Simulation summary

Calculations on the ligand transfer F* + GaCl3 → Cl* + GaFCl2, which hands Cl to a top Ga atom (originally bonded to 3 F and 2 O) on fluorinated β-Ga2O3(010), θ(F) = 11.6 nm⁻² (1.37 nm² cell) with HSE06-D3(BJ)//r2SCAN+rVV10 (remark: not checked against measurements; the surface is metastable, as it has a lower form) yield an energy of the lowest-energy bound state located relative to the separated reactants of -2.11 eV.